transition-state theory on rev-vdW-DF2//r2SCAN+rVV10 (no better than guessing on published processes) run on bare Cu(111) vs. methylated amorphous SiO2 standing in for SiOCH, σ(Si-CH3) = 2.8 nm⁻², σ(OH) = 1.4 nm⁻², initial uptake of RuO4 after the inhibitor benzotriazole (100 Pa; a full layer wherever it stays), precursor gas at 10 Pa (remark: this method missed its lab check on sticking probabilities; first steps on ideal surfaces, not a film's selectivity; one patch of a glass that a learned potential made; the slab may have a lower form; this approach missed its lab check on selectivity; uptake on Cu(111) is rough; uptake on SiOCH may be too low) finished: log10 of the ratio of the uptake rate on Cu(111) to that on SiOCH at 150 °C = 7.9, log10 of the ratio of the uptake rate on Cu(111) to that on SiOCH at 250 °C = 6.5, log10 of the ratio of the uptake rate on Cu(111) to that on SiOCH at 350 °C = 5.5